Relaxed structures from a DFT study of these cases:
- an O vacancy with added H and F near the interface of Si4O5N2 on Si(001)
- an O vacancy near the interface of Si4O5N2 on Si(001)

They can include metastable forms and reference structures, such as a clean host or a free molecule. Learned potentials proposed many of the starting structures, and made any amorphous part.

A periodic cell (FH7N22O53Si154), relaxed in r2SCAN:
237
Lattice="11.5491 0 0 0 11.5491 0 -0.5436 -0.5228 28.8671" pbc="T T T"
O 10.908 7.312 0.163
O 3.305 11.332 0.324
O 0.394 11.353 0.292
Si 10.299 11.427 0.486
Si 2.192 3.558 0.631
Si 9.294 3.854 0.583
O 5.146 6.027 0.59
Si 4.947 11.258 0.624
Si 4.569 7.539 0.652
Si 5.198 3.288 0.82
Si 9.464 7.457 1.004
Si 2.269 7.592 1.012
Si 1.844 11.355 1.114
Si 9.559 1.793 1.808
O 5.55 8.074 1.839
Si 5.466 5.239 2.034
Si 1.786 5.525 2.008
Si 9.547 9.59 1.953
Si 5.485 1.463 2.131
Si 1.833 1.833 2.219
Si 9.365 5.528 2.235
Si 5.531 9.667 2.284
Si 1.816 9.427 2.373
Si 7.582 1.725 3.26
Si 11.352 1.863 3.405
Si 7.379 5.612 3.421
Si 11.399 5.561 3.42
Si 7.613 9.658 3.385
Si 3.64 5.56 3.497
Si 11.335 9.46 3.505
Si 3.692 1.729 3.62
Si 3.685 9.57 3.735
Si 7.494 3.653 4.731
Si 7.493 7.617 4.702
Si 7.58 -0.061 4.815
Si 11.353 7.502 4.803
Si 11.363 11.451 4.776
Si 3.696 3.688 4.909
Si 11.376 3.706 4.853
Si 3.694 7.515 4.865
Si 3.639 11.454 5.044
Si 9.406 7.534 6.128
Si 1.666 -0.111 6.247
Si 9.478 -0.104 6.185
Si 1.743 3.685 6.231
Si 5.641 3.673 6.211
Si 9.413 3.702 6.158
Si 1.733 7.537 6.178
Si 5.635 7.559 6.179
Si 5.655 11.431 6.216
Si 5.648 5.629 7.546
Si 9.418 5.632 7.533
Si 1.709 9.477 7.527
Si 5.615 9.485 7.545
Si 9.446 9.479 7.5
Si 1.724 1.783 7.608
Si 5.626 1.769 7.592
Si 9.456 1.793 7.564
Si 1.744 5.631 7.57
Si 3.679 1.756 8.918
Si 7.541 1.757 8.939
Si 3.698 5.636 8.908
Si 7.534 5.631 8.942
Si 11.354 5.636 8.917
Si 3.648 9.499 8.864
Si 7.54 9.488 8.898
Si 11.359 9.486 8.895
Si 11.365 1.782 8.954
Si 3.663 7.599 10.247
Si -0.172 -0.162 10.303
Si 3.661 -0.167 10.278
Si 7.53 -0.167 10.312
Si -0.172 3.701 10.285
Si 3.687 3.683 10.256
Si 7.529 3.682 10.268
Si -0.17 7.589 10.266
Si 7.535 7.585 10.272
Si 1.771 3.666 11.629
Si 5.605 3.683 11.618
Si 9.444 3.651 11.613
Si 1.751 7.561 11.649
Si 9.467 7.609 11.622
Si 5.587 7.662 11.601
Si 1.764 -0.171 11.68
Si 5.571 -0.168 11.652
Si 9.462 -0.163 11.678
Si 9.493 5.621 12.841
Si 5.556 5.694 12.833
Si 1.744 1.759 13.044
Si 5.572 1.751 13.001
Si 9.448 1.76 13.039
Si 1.763 5.591 12.963
Si 1.806 9.462 13.075
Si 5.616 9.52 13.11
Si 9.458 9.488 13.079
Si 7.528 5.79 14.039
Si -0.206 5.458 14.257
Si 3.718 5.664 14.29
Si -0.185 1.705 14.426
Si 7.489 1.736 14.366
Si 3.677 1.795 14.409
Si -0.14 9.41 14.408
Si 3.71 9.454 14.528
Si 7.559 9.63 14.511
Si 7.342 3.869 15.275
Si -0.094 7.367 15.573
Si 7.54 7.56 15.598
Si 3.643 3.78 15.713
Si -0.185 -0.237 15.803
Si 3.716 -0.1 15.812
Si -0.266 3.608 15.815
Si 3.741 7.455 15.861
Si 7.627 0.001 16.04
Si 9.074 3.877 16.744
Si 5.633 4.444 16.788
Si 9.502 7.105 16.79
Si 1.738 6.736 16.9
Si 5.782 6.796 16.942
Si 1.732 0.156 17.048
Si 1.727 4.298 17.01
H 1.716 1.654 17.061
Si 5.579 -0.013 17.275
N 9.283 5.447 17.412
Si 9.68 -0.028 17.468
O 8.311 2.774 17.771
O 5.361 10.122 18.15
H 1.542 7.324 18.239
O 6.048 3.96 18.34
N 5.655 1.354 18.416
N 9.806 7.645 18.437
O 10.248 1.145 18.506
O 1.998 3.703 18.526
O 6.268 6.967 18.507
O 9.474 10.248 18.46
Si 6.909 2.605 18.596
Si 9.698 6.009 18.952
Si 1.829 -0.034 19.398
O 3.329 8.732 19.431
Si 9.383 8.954 19.431
O 11.115 5.411 19.456
Si 4.418 9.959 19.476
N 3.559 -0.081 19.585
Si 4.543 1.335 19.781
Si 7.128 7.057 19.882
Si 10.855 1.381 20.012
N 1.036 1.52 19.954
Si 1.932 3.058 20.017
N 7.788 8.661 19.996
O 7.413 2.314 20.097
N 8.478 5.923 20.124
N 1.174 10.071 20.2
Si 2.07 8.587 20.476
N 3.488 2.536 20.564
O 1.313 7.116 20.581
O 5.386 9.685 20.744
O 7.537 -0.312 20.793
Si 0.436 5.709 20.796
O 10.323 9.097 20.798
O 10.535 0.073 20.897
O 10.145 2.572 20.865
H 6.136 6.834 20.934
O 1.345 4.325 20.953
Si 6.985 9.735 21.043
Si 7.053 1.182 21.224
Si -0.188 10.288 21.239
N 5.371 1.166 21.334
Si 9.011 5.655 21.734
F 2.694 8.736 21.92
N 10.752 5.887 22.022
H 2.903 0.527 22.075
Si 3.883 1.617 22.066
O 8.626 4.168 22.245
Si 9.263 2.686 22.251
O 8.015 1.651 22.435
O 8.092 6.707 22.555
O 7.269 9.268 22.582
O 0.382 10.471 22.752
Si 7.211 7.821 23.316
O 5.628 7.418 23.38
O 10.201 2.428 23.535
O 3.954 2.052 23.637
H 1.28 4.767 23.739
Si 10.966 6.184 23.715
O 10.806 7.77 24.062
Si 0.98 10.934 24.215
H 7.074 4.4 24.33
N 0.864 5.487 24.316
O 2.504 -0.046 24.361
O 3.223 8.081 24.388
O 9.651 5.559 24.453
Si 4.703 7.511 24.707
O 0.08 0.611 24.754
Si 3.578 1.052 24.909
N 7.833 7.764 24.915
Si 10.466 1.703 24.955
N 0.877 9.505 25.145
N 7.115 4.963 25.168
Si 8.386 6.101 25.315
Si 10.9 8.777 25.338
O 4.905 0.278 25.423
O 4.602 6.024 25.387
O 9.785 9.942 25.414
O 9.174 0.944 25.576
Si 2.192 8.521 25.571
N 5.379 8.624 25.831
O 10.909 2.854 25.985
Si 1.348 5.572 25.976
Si 7.058 8.841 26.036
N 7.266 10.563 26.019
O 3.027 1.973 26.12
Si 5.74 5.148 26.171
O 1.793 7.101 26.248
Si 8.891 11.037 26.227
O 2.479 4.491 26.398
Si 5.927 -0.073 26.652
O 10.86 7.939 26.716
O 2.958 9.404 26.676
N 5.102 3.677 26.792
N 8.869 6.166 26.942
Si 3.404 3.302 27.007
N 0.005 5.282 27.017
Si 4.455 9.111 27.18
O 6.489 1.304 27.298
Si -0.408 3.65 27.361
O 6.296 6.038 27.423
Si 10.454 6.534 27.426
O 7.459 8.391 27.552
O 9.23 11.037 27.819
Si 6.085 2.759 27.925
Si 7.626 6.804 27.948
N 5.104 10.547 27.886
O 0.731 2.838 28.163
O 4.376 7.894 28.223
O 9.919 3.647 28.387
O 7.45 3.445 28.458
H 1.202 7.322 28.528
N 3.193 2.99 28.722

A periodic cell (FH7N22O53Si154, charge +1, net moment 1 μB), relaxed in r2SCAN:
237
Lattice="11.5491 0 0 0 11.5491 0 -0.5436 -0.5228 28.8671" pbc="T T T"
O 10.895 7.308 0.175
O 0.382 11.338 0.315
O 3.297 11.318 0.35
Si 10.285 11.419 0.494
Si 2.182 3.546 0.631
Si 9.281 3.853 0.595
O 5.146 6.015 0.605
Si 4.942 11.253 0.63
Si 4.57 7.527 0.658
Si 5.192 3.28 0.819
Si 9.448 7.445 1.008
Si 2.267 7.572 1.017
Si 1.833 11.339 1.127
Si 9.55 1.785 1.822
O 5.558 8.068 1.839
Si 5.463 5.225 2.047
Si 1.779 5.508 2.025
Si 9.533 9.576 1.967
Si 5.484 1.457 2.142
Si 1.823 1.823 2.234
Si 9.352 5.521 2.253
Si 5.529 9.653 2.3
Si 1.808 9.401 2.387
Si 7.579 1.706 3.274
Si 11.345 1.845 3.415
Si 11.391 5.538 3.428
Si 7.372 5.591 3.44
Si 7.607 9.642 3.405
Si 3.634 5.533 3.507
Si 11.324 9.441 3.512
Si 3.689 1.708 3.626
Si 3.677 9.545 3.745
Si 7.49 7.596 4.72
Si 7.581 -0.081 4.834
Si 7.493 3.632 4.75
Si 11.354 7.479 4.812
Si 11.363 11.428 4.788
Si 3.695 3.664 4.927
Si 11.373 3.687 4.869
Si 3.695 7.486 4.88
Si 3.642 11.428 5.056
Si 9.407 7.506 6.136
Si 5.642 3.643 6.229
Si 1.743 3.657 6.243
Si 9.414 3.674 6.173
Si 1.732 7.509 6.188
Si 5.634 7.531 6.193
Si 5.656 11.405 6.232
Si 9.479 11.418 6.198
Si 1.666 11.411 6.257
Si 9.425 5.604 7.545
Si 1.718 9.447 7.538
Si 9.456 9.448 7.508
Si 5.631 1.74 7.613
Si 1.729 1.754 7.619
Si 9.465 1.763 7.576
Si 1.748 5.603 7.582
Si 5.649 5.6 7.561
Si 5.619 9.456 7.558
Si 3.681 1.72 8.932
Si 3.7 5.605 8.922
Si 11.359 5.605 8.931
Si 7.551 9.449 8.901
Si 3.654 9.464 8.877
Si 11.365 9.451 8.904
Si 7.555 1.716 8.951
Si 11.371 1.745 8.965
Si 7.541 5.6 8.953
Si 3.689 3.648 10.265
Si 7.548 3.645 10.272
Si -0.161 3.666 10.293
Si -0.157 7.556 10.279
Si 3.669 7.565 10.261
Si 7.548 7.552 10.282
Si -0.16 11.349 10.312
Si 3.667 11.345 10.291
Si 7.549 11.335 10.317
Si 1.776 3.626 11.644
Si 5.621 3.63 11.609
Si 9.46 3.615 11.627
Si 5.599 7.625 11.609
Si 9.48 7.577 11.638
Si 5.589 11.329 11.649
Si 1.761 7.525 11.669
Si 1.769 11.333 11.695
Si 9.478 11.335 11.69
Si 5.579 5.641 12.81
Si 9.524 5.589 12.854
Si 5.593 1.697 12.988
Si 9.455 1.711 13.037
Si 1.778 5.551 12.976
Si 1.753 1.714 13.053
Si 1.811 9.421 13.1
Si 9.486 9.445 13.113
Si 5.625 9.483 13.121
Si 7.544 5.749 14.031
Si -0.183 5.433 14.294
Si 3.756 5.59 14.272
Si -0.186 1.644 14.429
Si 3.705 1.714 14.396
Si 7.498 1.694 14.371
Si -0.115 9.352 14.472
Si 3.718 9.409 14.545
Si 7.568 9.605 14.524
Si 7.359 3.831 15.269
Si 7.556 7.524 15.579
Si 3.7 3.688 15.681
Si -0.042 7.311 15.671
Si -0.176 -0.272 15.838
Si 3.711 -0.148 15.841
Si -0.264 3.547 15.8
Si 3.786 7.384 15.828
Si 7.621 -0.022 16.061
Si 9.084 3.848 16.753
Si 5.658 4.414 16.787
Si 9.497 7.079 16.803
Si 1.768 4.153 16.936
Si 1.848 6.533 16.873
Si 5.809 6.765 16.938
H 1.732 1.646 17.038
Si 1.73 0.148 17.093
Si 5.568 -0.023 17.313
N 9.264 5.419 17.419
Si 9.678 -0.028 17.495
O 8.32 2.745 17.774
O 5.326 10.133 18.208
O 6.073 3.955 18.342
H 2.012 6.696 18.331
N 5.651 1.362 18.429
N 9.696 7.636 18.45
F 0.85 8.649 18.35
O 10.257 1.138 18.535
O 2.021 3.683 18.497
O 6.269 6.965 18.502
O 9.421 10.255 18.477
Si 6.92 2.593 18.608
Si 9.638 6.001 18.964
O 11.082 5.452 19.448
O 3.232 8.792 19.422
Si 9.336 8.963 19.449
Si 1.816 0.067 19.465
Si 4.349 9.988 19.52
N 3.544 -0.023 19.616
Si 1.635 8.631 19.742
Si 4.539 1.38 19.799
Si 7.098 7.055 19.899
Si 10.836 1.42 20.049
N 1.015 1.598 19.996
Si 1.934 3.125 20.019
N 7.751 8.662 20.042
O 7.423 2.304 20.107
N 8.435 5.905 20.146
N 1.188 10.209 20.318
N 3.483 2.589 20.58
O 1.224 7.247 20.557
O 7.483 -0.316 20.818
Si 0.406 5.784 20.775
O 10.337 9.136 20.774
O 5.316 9.671 20.781
O 10.119 2.62 20.879
O 1.363 4.429 20.913
H 6.088 6.827 20.934
O 10.505 0.13 20.962
Si 6.923 9.736 21.073
Si 7.038 1.19 21.246
Si -0.214 10.341 21.292
N 5.357 1.21 21.355
Si 8.989 5.663 21.752
N 10.735 5.914 22.023
H 2.876 0.586 22.087
Si 3.869 1.665 22.082
Si 9.245 2.701 22.273
O 8.608 4.184 22.288
O 8.005 1.658 22.453
O 8.075 6.727 22.56
O 7.219 9.282 22.614
O 0.314 10.493 22.821
Si 7.187 7.827 23.329
O 5.607 7.409 23.386
O 10.193 2.426 23.549
O 3.943 2.075 23.661
H 1.26 4.766 23.74
Si 10.954 6.194 23.719
O 10.804 7.777 24.081
H 7.057 4.406 24.333
N 0.848 5.486 24.32
Si 0.95 10.959 24.261
O 2.481 -0.033 24.368
O 3.201 8.109 24.356
O 9.638 5.57 24.457
Si 4.677 7.517 24.704
O 0.07 0.637 24.827
Si 3.561 1.06 24.918
N 7.815 7.767 24.926
Si 10.437 1.716 24.98
N 7.095 4.972 25.17
N 0.861 9.521 25.177
Si 8.371 6.106 25.319
O 4.883 0.275 25.432
O 4.572 6.034 25.395
Si 10.888 8.784 25.356
O 9.769 9.945 25.427
O 9.144 0.949 25.589
Si 2.177 8.531 25.567
N 5.359 8.623 25.834
O 10.851 2.877 26.01
Si 1.336 5.575 25.976
Si 7.04 8.84 26.044
N 7.248 10.56 26.032
O 3.012 1.971 26.138
Si 5.719 5.157 26.17
O 1.79 7.104 26.236
Si 8.872 11.039 26.236
O 2.464 4.494 26.411
Si 5.909 -0.074 26.656
O 10.848 7.947 26.736
O 2.947 9.401 26.679
N 5.088 3.682 26.797
N 8.855 6.167 26.948
Si 3.392 3.303 27.011
N -0.002 5.292 27.03
Si 4.441 9.106 27.185
O 6.471 1.302 27.304
Si -0.424 3.665 27.378
O 6.277 6.037 27.429
Si 10.441 6.539 27.434
O 7.436 8.389 27.564
O 9.217 11.037 27.831
Si 6.077 2.761 27.92
N 5.09 10.543 27.895
Si 7.609 6.802 27.951
O 0.719 2.839 28.166
O 4.359 7.892 28.233
O 9.926 3.672 28.435
O 7.448 3.436 28.458
H 1.199 7.303 28.534
N 3.185 2.984 28.732

A periodic cell (FH7N22O53Si154, charge +1, net moment 1 μB), relaxed in r2SCAN:
237
Lattice="11.5491 0 0 0 11.5491 0 -0.5436 -0.5228 28.8671" pbc="T T T"
O 10.901 7.298 0.179
O 0.386 11.341 0.317
O 3.299 11.321 0.349
Si 10.289 11.417 0.493
Si 2.188 3.542 0.636
Si 9.285 3.845 0.589
O 5.143 6.013 0.605
Si 4.945 11.251 0.628
Si 4.569 7.526 0.659
Si 5.195 3.273 0.821
Si 9.454 7.443 1.009
Si 2.265 7.577 1.014
Si 1.836 11.342 1.128
Si 9.55 1.783 1.822
O 5.549 8.065 1.847
Si 5.463 5.224 2.045
Si 1.78 5.511 2.023
Si 9.535 9.575 1.966
Si 5.485 1.454 2.146
Si 1.824 1.824 2.24
Si 9.358 5.517 2.248
Si 5.526 9.653 2.301
Si 1.807 9.404 2.388
Si 7.579 1.711 3.274
Si 11.342 1.851 3.416
Si 11.392 5.545 3.428
Si 7.375 5.596 3.433
Si 7.608 9.646 3.402
Si 3.634 5.54 3.506
Si 11.323 9.451 3.514
Si 3.689 1.714 3.629
Si 3.674 9.553 3.746
Si 7.489 3.64 4.746
Si 7.489 7.603 4.715
Si 7.577 -0.075 4.831
Si 11.35 7.488 4.814
Si 11.357 11.437 4.792
Si 3.69 3.673 4.924
Si 11.37 3.695 4.868
Si 3.691 7.494 4.879
Si 3.636 11.434 5.058
Si 9.401 7.521 6.138
Si 1.738 3.67 6.242
Si 5.636 3.658 6.222
Si 9.408 3.688 6.17
Si 1.728 7.524 6.188
Si 5.632 7.545 6.19
Si 5.651 11.416 6.228
Si 9.471 11.433 6.201
Si 1.661 11.425 6.259
Si 9.416 5.618 7.543
Si 1.71 9.462 7.54
Si 9.443 9.465 7.512
Si 1.722 1.77 7.62
Si 5.62 1.756 7.602
Si 9.452 1.782 7.577
Si 1.741 5.617 7.58
Si 5.641 5.614 7.556
Si 5.612 9.47 7.556
Si 3.677 1.741 8.928
Si 7.534 1.744 8.946
Si 3.694 5.622 8.918
Si 7.53 5.618 8.95
Si 11.351 5.622 8.926
Si 3.648 9.484 8.877
Si 7.536 9.474 8.909
Si 11.355 9.473 8.904
Si 11.361 1.766 8.963
Si -0.171 -0.175 10.311
Si 3.662 -0.18 10.289
Si 7.526 -0.176 10.317
Si -0.173 3.686 10.292
Si 3.683 3.668 10.263
Si 7.52 3.668 10.274
Si -0.171 7.574 10.273
Si 3.661 7.583 10.257
Si 7.53 7.569 10.28
Si 1.77 3.647 11.637
Si 9.438 3.63 11.614
Si 5.599 3.67 11.631
Si 5.584 7.648 11.614
Si 9.464 7.595 11.627
Si 1.764 -0.185 11.689
Si 5.572 -0.178 11.664
Si 9.458 -0.172 11.678
Si 1.749 7.548 11.658
Si 9.482 5.6 12.836
Si 5.543 5.681 12.846
Si 5.571 1.741 13.016
Si 9.449 1.743 13.046
Si 1.759 5.575 12.962
Si 1.749 1.742 13.055
Si 1.809 9.449 13.082
Si 5.619 9.509 13.117
Si 9.452 9.481 13.075
Si 7.523 5.771 14.047
Si -0.214 5.421 14.248
Si 3.701 5.649 14.309
Si -0.181 1.683 14.438
Si 7.492 1.719 14.38
Si 3.677 1.779 14.432
Si -0.148 9.408 14.401
Si 3.714 9.448 14.535
Si 7.562 9.617 14.521
Si 7.343 3.853 15.287
Si -0.118 7.349 15.524
Si 7.546 7.542 15.6
Si 3.637 3.767 15.733
Si -0.174 -0.255 15.816
Si 3.721 -0.118 15.835
Si -0.262 3.586 15.824
Si 3.753 7.456 15.871
Si 7.632 -0.015 16.053
Si 9.079 3.858 16.761
Si 5.636 4.43 16.803
Si 9.506 7.079 16.799
Si 1.714 6.748 16.851
Si 1.722 4.289 17.039
Si 5.794 6.783 16.955
Si 1.738 0.129 17.077
H 1.718 1.628 17.076
Si 5.588 -0.035 17.302
N 9.308 5.424 17.426
Si 9.691 -0.04 17.483
O 8.314 2.755 17.777
F 1.411 7.522 18.233
O 5.38 10.102 18.176
O 6.055 3.946 18.348
N 5.664 1.34 18.427
N 9.799 7.632 18.433
O 10.256 1.132 18.516
O 1.992 3.697 18.549
O 6.291 6.955 18.51
O 9.481 10.233 18.463
Si 6.915 2.59 18.612
Si 9.72 6.001 18.97
Si 1.844 -0.072 19.433
Si 9.396 8.939 19.437
O 11.145 5.429 19.477
O 3.379 8.702 19.504
Si 4.44 9.939 19.512
N 3.576 -0.101 19.596
Si 4.551 1.319 19.795
Si 7.144 7.049 19.892
Si 10.867 1.357 20.028
N 1.047 1.493 19.966
Si 1.932 3.034 20.039
N 7.802 8.652 20.008
O 7.423 2.304 20.11
N 8.492 5.912 20.134
N 1.215 10.044 20.246
N 3.495 2.518 20.575
Si 2.132 8.549 20.589
O 1.361 7.068 20.731
O 7.562 -0.319 20.804
Si 0.453 5.689 20.841
O 10.342 9.072 20.796
O 5.412 9.693 20.784
O 10.551 0.042 20.903
O 10.151 2.545 20.879
H 6.144 6.825 20.938
O 1.334 4.281 20.983
Si 7.013 9.729 21.063
Si 7.063 1.17 21.238
Si -0.167 10.259 21.247
N 5.382 1.155 21.347
Si 9.011 5.633 21.747
H 2.702 8.704 21.93
N 10.744 5.854 22.046
H 2.919 0.506 22.088
Si 3.893 1.603 22.078
O 8.617 4.147 22.25
Si 9.266 2.67 22.262
O 8.022 1.634 22.453
O 8.089 6.683 22.57
O 7.301 9.257 22.6
O 0.38 10.442 22.773
Si 7.218 7.808 23.325
O 5.629 7.423 23.381
O 10.204 2.423 23.549
O 3.953 2.038 23.65
Si 10.958 6.157 23.732
H 1.256 4.723 23.762
O 10.805 7.744 24.085
Si 0.97 10.921 24.23
H 7.069 4.381 24.343
N 0.859 5.461 24.33
O 2.497 -0.063 24.373
O 3.217 8.09 24.368
O 9.645 5.534 24.476
Si 4.698 7.509 24.702
O 0.073 0.599 24.77
Si 3.571 1.037 24.917
N 7.828 7.746 24.929
Si 10.46 1.692 24.965
N 7.105 4.949 25.179
N 0.869 9.493 25.162
Si 8.38 6.083 25.327
O 4.897 0.261 25.435
O 4.591 6.023 25.386
Si 10.896 8.759 25.353
O 9.78 9.924 25.429
O 9.168 0.932 25.586
Si 2.187 8.511 25.569
N 5.372 8.614 25.837
O 10.9 2.84 26.002
Si 1.344 5.558 25.984
Si 7.054 8.827 26.044
N 7.262 10.549 26.032
O 3.022 1.956 26.133
Si 5.728 5.143 26.172
O 1.798 7.087 26.244
Si 8.887 11.025 26.233
O 2.473 4.479 26.418
Si 5.923 -0.085 26.658
O 10.857 7.928 26.737
O 2.954 9.387 26.681
N 5.093 3.669 26.8
Si 3.399 3.286 27.011
N 0.003 5.272 27.035
N 8.86 6.151 26.957
Si 4.45 9.099 27.184
O 6.484 1.292 27.308
Si -0.414 3.64 27.371
O 6.281 6.028 27.431
Si 10.447 6.521 27.438
O 7.447 8.379 27.564
O 9.225 11.028 27.83
Si 6.082 2.749 27.923
N 5.097 10.536 27.896
Si 7.614 6.792 27.954
O 0.723 2.824 28.177
O 4.371 7.888 28.237
O 9.919 3.637 28.408
O 7.443 3.435 28.467
H 1.197 7.311 28.532
N 3.189 2.973 28.733

A periodic cell (FH7N22O53Si154, charge +1, net moment 1 μB), relaxed in r2SCAN:
237
Lattice="11.5491 0 0 0 11.5491 0 -0.5436 -0.5228 28.8671" pbc="T T T"
O 10.909 7.297 0.172
O 0.396 11.341 0.305
O 3.306 11.32 0.335
Si 10.301 11.412 0.497
Si 2.192 3.546 0.647
Si 9.293 3.839 0.593
O 5.148 6.015 0.601
Si 4.947 11.244 0.636
Si 4.569 7.525 0.664
Si 5.199 3.274 0.833
Si 9.465 7.442 1.012
Si 2.269 7.582 1.02
Si 1.845 11.343 1.125
Si 9.558 1.779 1.817
O 5.546 8.06 1.856
Si 5.468 5.227 2.044
Si 1.784 5.515 2.015
Si 9.547 9.576 1.962
Si 5.485 1.448 2.144
Si 1.833 1.82 2.233
Si 9.366 5.514 2.244
Si 5.53 9.654 2.296
Si 1.817 9.416 2.385
Si 7.582 1.713 3.269
Si 11.35 1.851 3.415
Si 7.38 5.602 3.427
Si 11.4 5.551 3.425
Si 7.614 9.648 3.393
Si 3.638 5.551 3.503
Si 11.334 9.45 3.514
Si 3.693 1.717 3.633
Si 3.685 9.561 3.747
Si 7.493 3.644 4.736
Si 7.493 7.607 4.708
Si 7.579 -0.072 4.824
Si 11.353 7.49 4.808
Si 11.36 11.441 4.787
Si 3.694 3.68 4.915
Si 11.376 3.698 4.858
Si 3.693 7.503 4.871
Si 3.639 11.443 5.059
Si 9.405 7.523 6.131
Si 9.474 -0.113 6.197
Si 1.741 3.678 6.236
Si 5.639 3.668 6.214
Si 9.413 3.697 6.16
Si 1.731 7.527 6.183
Si 5.634 7.549 6.182
Si 5.657 11.422 6.23
Si 1.663 11.43 6.258
Si 9.417 5.625 7.538
Si 1.706 9.465 7.533
Si 9.444 9.464 7.505
Si 1.721 1.779 7.613
Si 5.626 1.77 7.597
Si 9.454 1.793 7.566
Si 1.742 5.623 7.576
Si 5.646 5.621 7.551
Si 5.615 9.47 7.551
Si 3.678 1.756 8.92
Si 7.542 1.768 8.942
Si 3.696 5.63 8.913
Si 7.532 5.626 8.947
Si 11.351 5.63 8.922
Si 3.646 9.487 8.868
Si 7.54 9.466 8.904
Si 11.355 9.475 8.9
Si 11.361 1.78 8.957
Si -0.178 -0.167 10.298
Si 3.661 -0.171 10.27
Si 7.531 -0.169 10.283
Si -0.177 3.699 10.291
Si 3.686 3.68 10.263
Si 7.531 3.69 10.287
Si -0.176 7.58 10.275
Si 3.66 7.59 10.255
Si 7.532 7.564 10.293
Si 5.584 -0.171 11.621
Si 1.766 3.668 11.631
Si 5.601 3.689 11.632
Si 9.45 3.661 11.634
Si 5.576 7.644 11.62
Si 9.469 7.591 11.643
Si 1.762 -0.176 11.665
Si 9.446 -0.169 11.656
Si 1.747 7.558 11.654
Si 9.509 5.617 12.898
Si 5.532 5.685 12.88
Si 5.593 1.734 12.978
Si 9.421 1.743 13.021
Si 1.742 1.753 13.031
Si 1.755 5.59 12.975
Si 1.805 9.467 13.067
Si 5.638 9.535 13.083
Si 9.437 9.495 13.064
Si 7.522 5.785 14.062
Si -0.164 5.471 14.327
Si 3.664 5.675 14.345
Si -0.207 1.681 14.384
Si 7.483 1.722 14.379
Si 3.696 1.784 14.366
Si -0.16 9.428 14.372
Si 3.738 9.487 14.479
Si 7.555 9.623 14.518
Si 7.315 3.858 15.284
Si -0.12 7.433 15.596
Si 7.535 7.555 15.615
Si 3.681 3.735 15.716
Si -0.215 -0.238 15.8
Si 3.736 -0.086 15.802
Si 11.199 3.551 15.801
Si 3.795 7.538 15.842
Si 7.619 -0.013 16.054
Si 9.023 3.86 16.772
Si 5.633 4.441 16.831
Si 9.486 7.101 16.817
Si 1.763 7.405 16.944
Si 1.73 0.042 17.034
H 1.71 1.695 16.987
Si 1.719 3.381 16.967
Si 5.785 6.8 16.969
Si 5.578 -0.025 17.296
N 9.271 5.431 17.415
Si 9.664 -0.054 17.489
O 8.291 2.755 17.803
H 1.755 6.271 17.911
O 5.343 10.1 18.146
N 5.64 1.335 18.444
O 6.037 3.945 18.374
O 10.244 1.12 18.52
O 6.261 6.955 18.531
N 9.811 7.613 18.465
O 9.481 10.214 18.471
Si 6.892 2.585 18.635
O 1.983 3.599 18.552
Si 9.684 5.973 18.967
Si 1.825 -0.063 19.43
O 3.318 8.694 19.423
O 11.087 5.34 19.461
Si 9.384 8.924 19.456
Si 4.411 9.922 19.48
N 3.55 -0.116 19.592
Si 4.54 1.296 19.819
Si 7.123 7.034 19.911
Si 10.834 1.343 20.036
N 1.024 1.47 19.97
N 7.787 8.637 20.011
O 7.4 2.292 20.129
Si 1.925 2.999 20.08
N 8.463 5.89 20.136
N 1.162 10.041 20.191
O 1.289 7.074 20.496
Si 2.048 8.541 20.456
N 3.481 2.489 20.607
O 5.381 9.653 20.742
O 7.532 -0.337 20.798
Si 0.417 5.672 20.786
O 10.327 9.062 20.818
O 10.518 0.032 20.911
O 10.14 2.538 20.884
O 1.34 4.291 20.952
H 6.124 6.816 20.956
Si 6.981 9.71 21.058
Si 7.053 1.151 21.254
Si -0.19 10.257 21.259
N 5.37 1.123 21.361
Si 9.006 5.633 21.75
F 2.649 8.664 21.908
N 10.752 5.866 22.024
H 2.917 0.473 22.105
Si 3.888 1.571 22.11
Si 9.26 2.663 22.277
O 8.621 4.144 22.253
O 8.018 1.621 22.458
O 8.088 6.696 22.553
O 7.261 9.249 22.595
O 0.405 10.454 22.754
Si 7.207 7.801 23.332
O 5.626 7.398 23.39
O 10.206 2.414 23.551
O 3.952 2.026 23.667
Si 10.967 6.166 23.724
H 1.239 4.705 23.772
O 10.81 7.752 24.064
Si 0.985 10.913 24.233
H 7.067 4.378 24.342
N 0.864 5.467 24.322
O 2.507 -0.07 24.383
O 9.643 5.542 24.448
O 3.225 8.068 24.395
Si 4.702 7.492 24.72
O 0.08 0.591 24.754
Si 3.577 1.026 24.945
N 7.834 7.745 24.925
Si 10.47 1.683 24.973
N 7.111 4.945 25.178
N 0.876 9.484 25.154
Si 8.385 6.079 25.326
Si 10.899 8.756 25.346
O 4.909 0.256 25.442
O 4.598 6.006 25.398
O 9.787 9.924 25.419
O 9.178 0.925 25.588
Si 2.194 8.502 25.581
N 5.38 8.606 25.842
O 10.921 2.833 25.997
Si 1.348 5.551 25.985
Si 7.06 8.823 26.049
N 7.269 10.544 26.031
O 3.024 1.948 26.149
Si 5.737 5.13 26.183
Si 8.894 11.017 26.239
O 1.793 7.08 26.251
O 2.477 4.467 26.404
Si 5.933 -0.092 26.671
O 10.859 7.916 26.721
O 2.958 9.385 26.687
N 5.101 3.657 26.804
Si 3.403 3.285 27.025
N 0.007 5.262 27.029
N 8.87 6.143 26.95
Si 4.456 9.095 27.192
O 6.494 1.286 27.314
Si -0.405 3.63 27.376
O 6.295 6.021 27.432
Si 10.455 6.513 27.436
O 7.464 8.371 27.562
O 9.234 11.017 27.829
Si 6.086 2.742 27.937
N 5.107 10.529 27.9
Si 7.628 6.784 27.958
O 0.732 2.82 28.181
O 4.379 7.878 28.235
O 9.918 3.626 28.395
O 7.448 3.433 28.471
H 1.203 7.316 28.536
N 3.193 2.98 28.739
